Crystal & Space group & System & Theory & Remark & Result \\
\hline
B2 HfCo & Pm-3m & - & PBE & not the ground state; doubtful & total magnetic moment per atom 0.40 μB/atom \\
tetragonal AlBP$_2$ & P$\bar{4}$m2, No. 115 & neutral point defect v$_{B}$, simulation box of 32 atoms & revPBE & doubtful: the moment doesn't fit the electron count, so bands are partly filled on this k-mesh & calculated largest energy gap near the Fermi level 0.631 eV; calculated electronic gap between occupied and empty levels 0.000 eV \\
orthorhombic TiMo$_3$CN & Imm2, No. 44 & (010) slab, 4.2 Å thick film & PBEsol & - & DOS within ~0.2 eV of E$_F$ 0.656 states/eV per atom \\
4H-Cu & - & point defect Zn$_{Cu}$ (site 1 of 2), 6.25% Zn substitution & PBE & - & DOS within ~0.4 eV of E$_F$ 0.290 states/eV per atom \\